DFT results

HISS predicts that a near-interfacial In DB backed by one O and two P in the Al$_2$O$_3$/InP(001) heterostructure (In-terminated substrate) (0.5 Å into the InP from interface 1, the upper cation-terminated (001) face of InP against Al2O3, total charge +1, reaction: In-H + H in a bond of the channel → bare In + H2) (remark: one path at one site in one model; the bonds that change differ from those named; an end point may not be fully relaxed; not checked against measurements) has an E$_{IS}$ relative to isolated DB⁰ + H$_2$(g) + h⁺ at the InP VBM of -2.07 eV, an energy of the transition structure minus the summed energies of a lone neutral dangling bond, a gas-phase H$_2$ molecule and a hole at the InP VB maximum of -0.46 eV and a relative energy of the final state (zero = isolated neutral dangling bond + H$_2$ gas + hole at E$_V$ of InP) of -1.76 eV.